We ran MEAM (force field) on L12 TiPd₃ (+1.5% uniaxial strain along [111]) and found that its E_strain is 2.014 meV per atom and its uniaxial stress (tension positive) is 2.877 GPa.

We ran r2SCAN+rVV10 on Mg2ScTaO6 (R3) (-0.75% biaxial strain in the (0001) plane) and found that its E_strain is 1.434 meV per atom and its avg. in-plane stress (+ = tension) is -2.832 GPa.

When Ba₃SrN₄Br₂ (No. 1) is calculated with GGA-PBEsol, the average volume per atom is 23.0 Å³/atom.

We ran HSE06 hybrid DFT on TiWAlC (No. 164) and found that its second-order elastic constant C33 is 342.3 GPa, its second-order elastic constant C44 is 158.8 GPa, its ν (Hill average) is 0.199, its isotropic aggregate VP is 6.560 km/s, its transverse elastic wave velocity in the polycrystal is 4.021 km/s and its Debye temperature ΘD from the average sound velocity is 557.6 K.

We ran PET-MAD-S 1.6+D3(BJ) (machine-learned potential) on strontium zinc oxide (SrZnO₂) (No. 62) (at 4 GPa) (remark: without LO-TO splitting) and found that its maximum zone-center phonon frequency (no LO-TO splitting) is 665 cm^-1.

When LiNbO3-type ZnSnO3 (R3c) is calculated with r2SCAN+D3(BJ), the lowest optical-branch frequency at the BZ center (negative for an imaginary mode) is 113.1 cm^-1, the orientationally averaged electronic relative permittivity εr,∞ is 4.295 and the zero-frequency electronic refractive index (directional average) is 2.072.

When Sr₂TiPbO₆ (No. 12) is calculated with HSE06 hybrid DFT, the ΔHf is -2.46 eV per atom.

When nickel germanate (Ni₂GeO₄) (No. 227) is calculated with PBEsol+SOC, the largest local magnetic moment (spin contribution) is 1.544 Bohr magnetons and the maximum magnitude of the site-projected orbital moment is 0.144 Bohr magnetons. In the lab, Ni2GeO4 (Fd-3m) shows an ordered moment of 2.2 μB (cubic, for Ni, 4.2 K).

We ran GGA-PBEsol on RuPt (No. 123) and found that its N(E) within ~0.2 eV of EF is 1.357 states/eV per atom and its average vF is 4.976 10⁵ m/s.

When HgCd₅S₃Se₃ (No. 156) is calculated with Stillinger-Weber (force field), the isotropic shear modulus μ (Hill approximation) is 33.05 GPa, the isotropic Young's modulus in the Voigt–Reuss–Hill (VRH) scheme is 83.39 GPa, the second-order elastic constant C11 is 105.4 GPa, the second-order elastic constant C12 is 36.39 GPa, the second-order elastic constant C13 is 32.98 GPa and the second-order elastic constant C33 is 108.9 GPa.

We ran r2SCAN+D3(BJ)-ATM on CdMgSSe (Cm) and found that its theoretical energy band gap is 2.21 eV.

We ran DFT-LDA on K₅BrI₄ (No. 139) and found that its theoretical energy band gap is 3.54 eV.